First-principles data

Calculations on F3 K1 Mn1 [I4/mcm, no. 140] (element: K) with r2SCAN+U yield a binding energy averaged over all K atoms in the crystal of 4.09 eV atom⁻¹, a V_avg for 100% K extraction of 4.09 V, a volume expansion on K insertion, relative to the empty host of 44.7 %, an energy above competing phases after complete K removal of -113 meV per atom and a mean K extraction potential from full to zero K content of 4.09 V.